Computed values

Compound, Symmetry, Method, Magnetic moment [μ_B/atom]
Sr5Ga2, C2/c, DFT (r2SCAN), 0.0
OsCl4F2, P-1, r2SCAN+rVV10, 0.3